{"formula": "Pb2ScBiO6", "sg": "R-3, no. 148", "xc": "HSE06", "a-axis lattice constant [Å]": 5.852, "length of lattice vector c [Å]": 14.25, "volumetric mass density [g/cm³]": 9.007, "mean nearest-neighbour distance [Å]": 2.184, "minimum distance from Sc to its nearest neighbors [Å]": 2.112, "longest Sc bond length in the first coordination shell [Å]": 2.112}